formula  symmetry  case  theory  remark  E_surf [J/m^2]
rhombohedral ordered WTe0.25S1.75  R3m, No. 160  (01-18) facet  r²SCAN+D4  may be polar  0.91
Mg9Ni7Sn8  F-43m  (111) surface, no spin  r2SCAN  -  0.89
SnGe5  P-1  (1-11) surface  r²SCAN+rVV10  -  1.17
monoclinic BNiW  C2/m, No. 12  (31-1) facet, treated as non-magnetic  r2SCAN  -  3.28
orthorhombic O5SrV2  Pmmn, No. 59  (201) facet  r2SCAN  -  0.85
tetragonal Ba4InNb2O12Zn  P4/mmm, No. 123  (110) facet  r2SCAN  -  1.04
La4MgNi  F-43m  (111) surface, another cut, no spin  PBEsol  -  0.97
orthorhombic Al3KO5  P2_12_12_1, No. 19  (211) facet  r2SCAN  may be polar  1.24
monoclinic SeSiTe  Cc, No. 9  (10-1) facet  r²SCAN+rVV10  may be polar  0.51
rhombohedral Al3CuSc2  R-3m, No. 166  (11-23) facet  r2SCAN  -  1.52
cubic Ca3InO  Pm-3m, No. 221  (210) facet  r2SCAN  -  0.91
tetragonal Ag8In6Mg25PbTe40  P-4, No. 81  (101) facet  r²SCAN+rVV10  perhaps lowered by a distortion  0.50